Simulation summary

Compound & Symmetry & System & Theory & Remark & E(pair) − E(isolated defects) [eV] \\
\hline
Hg7BiO8 & P1 & middle pair & r²SCAN+D3(BJ) & doubtful & -0.812 \\
Cd3 Cl8 K3 O1 & P1 & far pair & r²SCAN & doubtful: it includes the strain energy of another functional's geometry & 0.231 \\
Ir13 Rh1 Ti2 & P4$_2$/mcm & middle pair & OFR2 & doubtful: it includes the strain energy of another functional's geometry & 0.019 \\
O8 Pb1 Si1 Sn5 & P1 & close pair & r²SCAN+rVV10+SOC & doubtful: it includes the strain energy of another functional's geometry & -0.117 \\
C1 Cs6 P5 Pt3 & P1 & far pair & B3LYP & doubtful: it includes the strain energy of another functional's geometry & 0.035 \\
Ni7AgB4 & Imma & middle pair & HSE06 & doubtful: it includes the strain energy of another functional's geometry & -0.222 \\
B15 Ga3 O2 P16 & P3 & far pair & HSE06 & doubtful: it includes the strain energy of another functional's geometry & -1.845 \\
In3Ga6As8Te & Cm & close pair & r²SCAN & doubtful & 0.313 \\